First-principles data

compound	symmetry	functional	result
WMoTe$_{3}$Se	P-6m2, #187	r2SCAN+rVV10	nearest neighbours (W–Se) 2.57 Å; nearest neighbours (Mo–Te) 2.71 Å; nearest neighbours (W–Te) 2.71 Å
K$_{2}$RaBr$_{6}$	P-1, #2	r2SCAN+rVV10	nearest neighbours (Br–Br) 2.46 Å; nearest neighbours (K–Br) 3.21 Å; nearest neighbours (Ra–Br) 3.27 Å
TiNiSi-type LaPtSn	Pnma, #62	r2SCAN	nearest neighbours (Pt–Sn) 2.75 Å; nearest neighbours (La–Pt) 3.14 Å
Ba6IrP2Br3	C2/m	r2SCAN+rVV10	nearest neighbours (Ba–Ir) 3.05 Å; nearest neighbours (Ba–P) 3.16 Å; nearest neighbours (Ba–Br) 3.45 Å